crystal & symmetry & system & method & remark & result & measured \\
\hline
hexagonal intermetallic Sr$_2$Au$_3$Al$_6$(10$\bar{1}$0) & P$\bar{6}$2m, No. 189 & 13.7 Å film & vdW-DF2 & doubtful & density of states within about 0.2 eV of the Fermi level 0.465 states/eV per atom & - \\
rhombohedral InTeS$_2$(10$\bar{1}$0) & R$\bar{3}$m, No. 166 & 4.4 Å film & optB86b-vdW & doubtful & density of states within about 0.2 eV of the Fermi level 0.414 states/eV per atom & - \\
orthorhombic Gd$_2$B$_3$C$_2$ & Cmmm, No. 65 & - & PBEsol+SOC & - & density of states within about 0.2 eV of the Fermi level 0.327 states/eV per atom; largest spin moment on one atom 6.758 μB; largest orbital moment on one atom, in size 0.024 μB & - \\
monoclinic HgC$_4$N$_2$H$_4$Br$_2$(100) & C2/m, No. 12 & 6.0 Å film & MS2 & - & ionization energy 5.8 eV & - \\
Au7CuSn8 & P-3m1 & - & PBEsol & - & density of states within about 0.4 eV of the Fermi level 0.351 states/eV per atom & - \\
beta-Mn$_3$Al$_9$Si & - & - & r²SCAN+rVV10 & doubtful: the moment doesn't fit the electron count, so bands are partly filled on this k-mesh & largest spin moment on one atom 1.962 μB & - \\
orthorhombic intermetallic Ni$_4$Al(001) & Imma, No. 74 & 17.8 Å film & PBEsol & - & density of states within about 0.2 eV of the Fermi level 1.149 states/eV per atom; spin polarisation near the Fermi level -28.42 %; largest spin moment on one atom 0.286 μB & - \\
trigonal intermetallic RhPt$_2$Ga$_2$(0001) & P$\bar{3}$m1, No. 164 & 10.4 Å film & PBEsol & - & surface energy 1.5 J/m2 & - \\
intermetallic BaPt$_2$Ga$_2$ & - & (100) surface slab, about 9 Å thick, with In for the outermost Ga & r2SCAN & - & density of states within about 0.2 eV of the Fermi level 0.475 states/eV per atom & - \\
LiCdBO3 & P-1 & (110) surface, 4.4 Å film & r²SCAN+D3(BJ) & - & ionization energy 5.6 eV & - \\
orthorhombic RbB$_2$NbO$_6$ & Pmn2$_1$, No. 31 & - & r2SCAN & - & lattice constant a 7.487 Å; lattice constant b 3.966 Å; lattice constant c 9.467 Å & - \\
tetragonal strontium ruthenium rhodium silicide Sr$_2$RuRhSi$_2$ & P$\bar{4}$m2, No. 115 & $\mathrm{Ge_{Si}}$ center, 6.25% Ge & PBEsol & - & density of states within about 0.4 eV of the Fermi level 0.534 states/eV per atom & - \\
orthorhombic Al$_2$BP$_3$(100) & Imm2, No. 44 & 9.0 Å film & SevenNet-0+D3(BJ) (machine-learned potential) & - & surface energy 1.1 J/m2 & - \\
tetragonal In$_2$GeSTe$_2$ & I4mm, No. 107 & - & PBEsol & - & lattice constant a 4.183 Å; lattice constant c 17.65 Å & - \\
monoclinic Sr$_2$ZnNBi(010) & P2$_1$/m, No. 11 & 4.2 Å film & vdW-DF-cx & - & computed band gap 0.5 eV & - \\
tetragonal potassium gold telluride KAuTe$_2$ & P4/mbm, No. 127 & - & HSE06 & - & energy of formation -0.6 eV/atom & - \\
trigonal intermetallic Pd$_2$In$_3$ & P$\bar{3}$m1, No. 164 & $\mathrm{Ta_{Pd}}$ center, 1 in 12 & LDA & - & density of states within about 0.4 eV of the Fermi level 0.387 states/eV per atom & - \\
Au4In3Sn3 & P3m1 & Cu substituting for Au (site 1 of 4), 1 in 12 & PBEsol & - & substitution energy 0.6 eV & - \\
trigonal hafnium zirconium sulfide HfZr$_2$S$_6$ & P$\bar{3}$m1, No. 164 & $\mathrm{Va_{S}}$[0] center (next to 3 S and 4 Zr), 36-atom cell, from the pure elements & optB88-vdW & doubtful: it includes the strain energy of another functional's geometry & defect formation energy -0.1 eV & - \\
orthorhombic intermetallic MnFe$_3$Co$_4$Ni$_8$ & Pmm2, No. 25 & $\mathrm{Cu_{Ni}}$ center (site 1 of 8), 12.5% Cu & HSEsol & - & density of states within about 0.4 eV of the Fermi level 0.272 states/eV per atom; spin polarisation near the Fermi level -31.43 %; net spin moment of the cell 26.25 μB; largest spin moment on one atom 3.940 μB & - \\
4H-Ge & - & $\mathrm{S_{Ge}}$ center (site 1 of 2), 1 in 32 & r²SCAN+rVV10 & doubtful & substitution energy 0.9 eV & - \\
BaEuCu2Ga4 & Amm2 & - & r2SCAN & - & density of states within about 0.4 eV of the Fermi level 0.929 states/eV per atom; spin polarisation near the Fermi level 56.21 %; shear modulus (Hill average) 25.80 GPa; Young's modulus (Hill average) 66.91 GPa; highest zone-centre vibration of the computed cell 222.6 cm⁻¹; largest spin moment on one atom 6.928 μB & - \\
tetragonal hafnium niobium nitride HfNb$_2$N(100) & P4/nmm, No. 129 & 6.5 Å film & r2SCAN & - & work function 3.6 eV & - \\
intermetallic Pd$_2$AuBi & - & (110) surface slab, about 9 Å thick, with Ag for the outermost Au & PBEsol & - & mean distance to the nearest neighbour 2.774 Å; height between the outermost atoms 7.498 Å; distance from a replaced site to the nearest atom of the rest of the film 2.790 Å & - \\
tetragonal WO$_3$ & P4/nmm, No. 129 & $\mathrm{Ir_{W}}$ center, 1 in 8 & r2SCAN & doubtful: the moment doesn't fit the electron count, so bands are partly filled on this k-mesh & net spin moment of the cell 2.849 μB; largest spin moment on one atom 1.193 μB & - \\
Hf2S & P63/mmc & (10-11) surface, 8.4 Å film & r2SCAN & - & mean distance to the nearest neighbour 2.583 Å; distance between the film's outermost nuclei 7.352 Å; shortest distance between two atoms 2.547 Å & - \\
W2Ru3Co3 & P-6m2 & neutral W vacancy (site 1 of 2), 24-atom cell, from the pure elements & mBEEF & doubtful: it includes the strain energy of another functional's geometry & defect formation energy 2.6 eV & - \\
Pt5Se4 & P21/c & - & HSE06 & doubtful: it includes the strain energy of another functional's geometry & energy of formation -0.4 eV/atom & formation enthalpy = -265.4 kJ/mol (298 K) \\
tetragonal Pb$_2$SeTe(110) & I4$_1$/amd, No. 141 & 8.9 Å film & LDA & - & ionization energy 5.0 eV & - \\
ScFe4Ga4Al4 & I4/mmm & - & PBEsol & - & density of states within about 0.4 eV of the Fermi level 0.576 states/eV per atom; spin polarisation near the Fermi level -23.88 %; largest spin moment on one atom 1.417 μB & - \\
rhombohedral Lu$_4$Sn$_3$GeO$_{14}$ & R$\bar{3}$m, No. 166 & - & r2SCAN & - & median energy of the optical transitions 9.804 eV; energy of mixing from Lu2Sn2O7 and Lu2Ge2O7 in the Fd-3m structure 3.004 meV/atom & - \\
rhombohedral intermetallic HfNi$_4$Al$_3$ & R$\bar{3}$m, No. 166 & $\mathrm{Ni_{Hf}}$[0] center, 32-atom cell & HSE06 & - & density of states within about 0.4 eV of the Fermi level 0.369 states/eV per atom & - \\